{"compound": "Li3Al2VO6", "space_group": "C2/m", "method": "r2SCAN+U", "electron density-of-states effective mass [m_0]": 11, "300 K effective density of conduction-band states NC [cm^-3]": 9.3e+20, "CB1–CB2 separation within the CBM spin channel [eV]": 1.10, "effective hole mass [m_0]": 5.8, "effective hole mass for density of states calculations [m_0]": 7.1, "valence-band effective DOS at 300 K [cm^-3]": 4.7e+20}
{"compound": "CaRuBO5", "space_group": "C2/c", "method": "DFT (r2SCAN)", "electron density-of-states effective mass [m_0]": 1.8, "300 K effective density of conduction-band states NC [cm^-3]": 6e+19, "CB1–CB2 separation within the CBM spin channel [eV]": 0.02, "effective hole mass [m_0]": 1.6, "effective hole mass for density of states calculations [m_0]": 2.7, "valence-band effective DOS at 300 K [cm^-3]": 1.1e+20}
{"compound": "Tl3Mg2F7", "space_group": "I4/mmm", "method": "DFT (r2SCAN)", "electron density-of-states effective mass [m_0]": 2.2, "300 K effective density of conduction-band states NC [cm^-3]": 8.4e+19, "CB1–CB2 separation [eV]": 0.03, "effective hole mass [m_0]": 1.5, "effective hole mass for density of states calculations [m_0]": 4.0, "valence-band effective DOS at 300 K [cm^-3]": 2e+20}
{"compound": "Bi3O4Br", "space_group": "Pnna", "method": "DFT (r2SCAN)", "electron density-of-states effective mass [m_0]": 0.37, "300 K effective density of conduction-band states NC [cm^-3]": 5.8e+18, "CB1–CB2 separation [eV]": 0.06, "effective hole mass [m_0]": 4.7, "effective hole mass for density of states calculations [m_0]": 5.6, "valence-band effective DOS at 300 K [cm^-3]": 3.4e+20}
{"compound": "CaBi2TcO6", "space_group": "P21/c", "method": "DFT (r2SCAN)", "electron density-of-states effective mass [m_0]": 4.2, "300 K effective density of conduction-band states NC [cm^-3]": 2.1e+20, "CB1–CB2 separation within the CBM spin channel [eV]": 0.21, "effective hole mass [m_0]": 2.2, "effective hole mass for density of states calculations [m_0]": 2.3, "valence-band effective DOS at 300 K [cm^-3]": 9e+19}
{"compound": "Ba3Sr2CaTe6", "space_group": "C2/m", "method": "r2SCAN+rVV10", "electron density-of-states effective mass [m_0]": 0.94, "300 K effective density of conduction-band states NC [cm^-3]": 2.3e+19, "CB1–CB2 separation [eV]": 0.44, "effective hole mass [m_0]": 0.67, "effective hole mass for density of states calculations [m_0]": 0.83, "valence-band effective DOS at 300 K [cm^-3]": 1.9e+19}
{"compound": "C6H16N2O10Te2V2", "space_group": "P-1", "method": "r2SCAN+rVV10", "electron density-of-states effective mass [m_0]": 6.6, "300 K effective density of conduction-band states NC [cm^-3]": 4.3e+20, "CB1–CB2 separation [eV]": 0.20, "effective hole mass [m_0]": 2.7, "effective hole mass for density of states calculations [m_0]": 3.4, "valence-band effective DOS at 300 K [cm^-3]": 1.6e+20}
{"compound": "SrNiPdO4", "space_group": "Imma", "method": "r2SCAN+U", "electron density-of-states effective mass [m_0]": 0.62, "300 K effective density of conduction-band states NC [cm^-3]": 1.2e+19, "CB1–CB2 separation within the CBM spin channel [eV]": 0.34, "ΔE from CBM to opposite-spin CBM [eV]": 0.05, "effective hole mass [m_0]": 1.5, "effective hole mass for density of states calculations [m_0]": 1.2}
{"compound": "C16H16NO2Ru", "space_group": "P-1", "method": "r2SCAN+rVV10", "electron density-of-states effective mass [m_0]": 12, "300 K effective density of conduction-band states NC [cm^-3]": 1e+21, "CB1–CB2 separation [eV]": 0.40, "effective hole mass [m_0]": 17, "effective hole mass for density of states calculations [m_0]": 9.5, "valence-band effective DOS at 300 K [cm^-3]": 7.4e+20}
{"compound": "K2ThTe3O12", "space_group": "Pnma", "method": "DFT (r2SCAN)", "electron density-of-states effective mass [m_0]": 0.54, "300 K effective density of conduction-band states NC [cm^-3]": 1e+19, "CB1–CB2 separation [eV]": 0.56, "effective hole mass [m_0]": 7.3, "effective hole mass for density of states calculations [m_0]": 6.0, "valence-band effective DOS at 300 K [cm^-3]": 3.7e+20}
{"compound": "RbTl3Br6", "space_group": "P21/c", "method": "r2SCAN+rVV10", "electron density-of-states effective mass [m_0]": 6.4, "300 K effective density of conduction-band states NC [cm^-3]": 4e+20, "CB1–CB2 separation [eV]": 0.00, "effective hole mass [m_0]": 2.5, "effective hole mass for density of states calculations [m_0]": 4.2, "valence-band effective DOS at 300 K [cm^-3]": 2.2e+20}
{"compound": "GdBi2O4F", "space_group": "P4/mmm", "method": "DFT (r2SCAN)", "electron density-of-states effective mass [m_0]": 0.29, "300 K effective density of conduction-band states NC [cm^-3]": 4e+18, "CB1–CB2 separation within the CBM spin channel [eV]": 3.02, "effective hole mass [m_0]": 1.1, "effective hole mass for density of states calculations [m_0]": 2.4, "valence-band effective DOS at 300 K [cm^-3]": 9.2e+19}